DFT results

an isolated pair of neutral Cl and Tl atoms, lowest electronic state found, spin-unrestricted | scalar-relativistic r²SCAN | expectation value of the S² operator with the atoms 2.2 Å apart: 0.00
interstitial fluorine in amorphous indium zinc oxide (In:Zn = 1:5), fluoride bridging three Zn atoms when the charge is -1, Zn–F bonds 1.99 Å, 2.15 Å and 2.15 Å long, E$_F$ at the conduction band bottom, F chemical potential taken from ½F$_2$ | HSE06 (remark: a learned potential made the glass; not checked against measurements; one site in one model) | formation energy of the defect in the -1 charge state: -2.73 eV
Cl2 adsorbed on amorphous HfO2 with 6.7 OH per nm², coverage 0.84 per nm², intact | r²SCAN+rVV10 (remark: not checked against measurements; one small patch, and a learned potential made the glass) | binding energy to the surface (negative if bound): -0.68 eV
dissociation of adsorbed C$_2$H$_2$ into adsorbed CHC and H on Al/Ni-terminated NiAl(110) with 12.8 preadsorbed Al atoms per nm², surface cell area 0.94 nm² | rev-vdW-DF2 (remark: the barrier may be too high, as the path starts above the reactants' lowest state) | C-H bond length in the transition state (breaking bond): 1.57 Å | magnitude of the TS imaginary frequency with the slab atoms held fixed: 1037 cm⁻¹ | ΔZPE‡ (forward): -0.18 eV
antipolar orthorhombic (Pbca) Hf0.5Zr0.5O2 with Al on 6.25% of the cation sites and compensating vacancies on 1.56% of the O sites, clamped to the polar phase's (111) plane at +2% biaxial strain, in its own lowest orientation, one quasi-random Hf15Zr15Al2O63 cell | r2SCAN (remark: not checked against measurements) | pseudocubic short-axis length: 5.056 Å | intermediate pseudocubic lattice parameter: 5.107 Å | long-axis lattice parameter of the pseudocubic cell: 5.267 Å
surface reaction CHOH_ads → CH_ads + OH_ads over Pt(111) | optB88-vdW//rev-vdW-DF2 (remark: the same calculation in rev-vdW-DF2 missed its lab check) | activation barrier relative to the adsorbed reactant: 1.11 eV
H$_2$O on pristine cubic (bixbyite) In$_2$O$_3$(111), coverage 0.56 × 10¹⁴ cm⁻², molecular state | HSE06-D3//r²SCAN+rVV10 | binding energy to the surface (negative if bound): -0.92 eV
oxygen vacancy near the a-HfO$_2$/a-InGa$_3$Zn$_2$O$_8$ interface, at a depth of 0.7 Å in amorphous InGa$_3$Zn$_2$O$_8$ from interface 1, with 1 Ga, 1 Hf and 1 Zn nearest neighbors, E$_F$ = E$_{VBM}$ of a-InGa$_3$Zn$_2$O$_8$, relative to molecular O$_2$ | HISS (remark: one site in one model; includes a wider rearrangement of the stack; not converged with the cell's size; not checked against measurements) | formation energy, charge state +1: 0.63 eV
double-layer α-In$_2$Se$_3$ with an AbBcA lower layer (4-fold side down) and a BaCcB upper layer (4-fold side up), vertical pressure P$_z$ = 2 GPa, site labels in bottom-up order, uppercase anions | HSE06 on r²SCAN+rVV10 geometries (remark: not checked against measurements; a layer's own planes slip at some shifts, so it may keep its form only by symmetry) | VBM energy at 0.42 of the way from Γ to K, with the vacuum level above the slab set to zero: -5.338 eV | fraction of the VBM state localized on layer 1 from the bottom: 51 % | fraction of the VBM state localized on layer 2 from the bottom: 49 % | energy of the conduction band bottom at the zone centre with the top-side vacuum level set to zero: -4.113 eV | share of the CBM partial charge density in layer 1 from the bottom: 49 % | share of the CBM partial charge density in layer 2 from the bottom: 51 %
CuAl$_2$ (copper dialuminide) [I4/mcm], substrate-free layer, 0.71 nm thick, parallel to the (110) plane, 7 atomic planes, both surfaces ending in Al 0.77 Å above the adjacent Cu plane as cut | r2SCAN (remark: this method missed its lab check on elements' work functions) | electron work function: 4.55 eV
Gd/Ta co-doped tetragonal HfO$_2$ (P42/nmc) with 12.5% Gd and 12.5% Ta on the cation sites, fully relaxed, single Hf$_{24}$Gd$_4$Ta$_4$O$_{64}$ SQS | HSE06 (remark: not checked against measurements; the tetragonal cell is distorted, and is tetragonal only on average) | pseudocubic short-axis length: 5.119 Å | intermediate pseudocubic lattice parameter: 5.133 Å | long-axis lattice parameter of the pseudocubic cell: 5.180 Å
(110) 180° domain wall in tetragonal BaTiO$_3$, -3% epitaxial strain, polar axis along the film normal | r2SCAN (remark: the same calculation in r2SCAN+rVV10 missed its lab check) | domain wall width 2ξ from a tanh fit: 3.0 Å
neutral Kr atom interacting with a neutral Pd atom in vacuum, projectile: Pd, target: Kr at rest, energy: lab frame, scattering: classical, potential: repulsive part, state: lowest found | scalar-relativistic r²SCAN (remark: not checked against measurements) | nuclear stopping cross-section S$_n$(E) at E = 227 eV: 517 eV Å² | nuclear stopping cross-section S$_n$(E) at E = 681 eV: 1010 eV Å² | nuclear stopping cross-section S$_n$(E) at E = 2270 eV: 1890 eV Å² | nuclear stopping cross-section S$_n$(E) at E = 6810 eV: 2960 eV Å²
the gas-phase reaction Ti(OEt)4 → Ti(OH)(OEt)3 + C2H4 | ωB97M(2)//PBE0-D3(BJ) (remark: not checked against measurements) | enthalpy of activation at 298 K (one step): 259.5 kJ mol⁻¹
the gas-phase dissociation CH2SiH3 → SiH2CH2 + H, parent molecule: silylmethyl radical | CCSD(T)//ωB97X-D3(BJ) (remark: not checked against measurements) | bond strength (BDE, 0 K): 2.34 eV
a-Al$_2$O$_3$ slab with 7.2 surface OH per nm², reaction Mo(C6H6)2 → Mo(C6H6)* + C6H6 at a full inhibitor layer of acetylacetone (enol) (bound by Hacac + OH* → C5H7O2* + H2O; 3.6 per nm²), 1.11 nm² supercell | optB88-vdW//r²SCAN+rVV10 (remark: not checked against measurements; a higher saddle may lie on the way; a structure isn't fully relaxed; from a constrained structure, not a true saddle; one patch of a glass that a learned potential made; the slab has a lower form) | energy of the transition state with respect to the separated reactants: 3.67 eV | E$_{TS}$(inhibited) − E$_{TS}$(uninhibited), each at its best site: 3.04 eV
the gas-phase reaction Ge(NEt2)4 → Ge(NEt2)3 + NEt2 | a collision-limit estimate on r²SCAN-D4//PBE0-D3(BJ) (remark: not checked against measurements) | log10 k$_∞$ (s⁻¹), upper bound, 200 °C: -6.8 | log10 k$_∞$ (s⁻¹), upper bound, 300 °C: -1.8 | log10 k$_∞$ (s⁻¹), upper bound, 400 °C: 1.6
a-Ta$_2$O$_5$ slab with 4.7 surface OH per nm², reaction O-H* + Ru(tmm)(CO)3 → O-Ru(CO)3(tmm·H)* (Ru(tmm)(CO)3 = tricarbonyl(trimethylenemethane)ruthenium) at a full inhibitor layer of ethanol (bound by EtOH + OH* → C2H5O* + H2O; 4.7 per nm²), less one molecule per cell,, 10 Pa gas pressure, 1.27 nm² cell | transition-state theory on HSE06-D3(BJ)//r²SCAN+rVV10 (remark: not checked against measurements; one patch of a glass that a learned potential made; the slab has a lower form; with estimated vibrations) | Arrhenius activation energy of the reaction from the adsorbed state at 250 °C: 1.29 eV | decadic logarithm of the rate coefficient in s⁻¹ for reaction out of the adsorbed state at 250 °C: -0.2 | common logarithm of the rate coefficient for the reverse process (per second) at 250 °C: 0.5 | log10 of the one-way (forward) rate per site in s⁻¹ at 250 °C, with no reverse reaction: -7.8
a-In-Zn-O (cation ratio In:Zn = 1:1), O atom (bonded to 3 In and 1 Zn at 1.95 to 2.28 Å), melt-quench model no. 2, without defects | LAK on r²SCAN geometries (remark: such values missed their lab check; a learned potential made the glass) | C_Q(¹⁷O): -1.93 MHz
V_Se in free-standing monolayer 1T-SnSe$_2$ | rev-vdW-DF2 (remark: not checked against measurements) | neutral defect formation energy relative to bulk Se: 1.00 eV | defect formation energy in the neutral charge state, Sn-rich limit: 0.60 eV | defect formation energy in the neutral charge state, Se-rich limit: 1.00 eV
F/Si(100)-(2×1) (1 ML, one F per dimer atom), surface Si atom (bonded to F and 2 Si, and to C of the adsorbate; 1.4 Å below the adsorbate-free surface's top heavy atom) beside reacted CoCp(CO)2 (inserted into a surface Si-Si bond), θ = 0.85 nm⁻² | r²SCAN ΔSCF on r²SCAN+rVV10 geometries (remark: its lab check passed, but had no case like this; other products may be lower) | BE(Si 2p3/2) relative to E$_{vac}$ of the surface prior to adsorption (single-line experimental calibration): 106.62 eV | Si 2p3/2 CLS relative to the substrate component: 1.08 eV | initial-state term of ΔE$_B$(Si 2p3/2) relative to the substrate line: 0.50 eV | final-state relaxation term in BE(Si 2p3/2) − BE(substrate Si 2p3/2): 0.58 eV
gaseous V(O)H2, name: dihydridooxovanadium | ωB97M-V without VV10//ωB97X-D3(BJ) (remark: not checked against measurements) | isotropic static electronic polarizability: 6.19 Å3
reaction Ni(CH2CHCH2)Cp(g) + 6 SiH2I2(g) → NiSi2(s) + CpH(g) + 4 SiHI3(g) + CH3CHCH2(g) + 3 H2(g) | ωB97M(2) with measured sublimation enthalpies and rev-vdW-DF2's formation energy of the solid (remark: the same calculation in ωB97M-V missed its lab check) | reaction enthalpy at 298 K: -1.00 eV
adsorbed CF on bare Ir(111), coverage 0.98 × 10¹⁴ cm⁻², molecular state | RPBE | d$_{min}$(C_ads-Ir_surf): 2.02 Å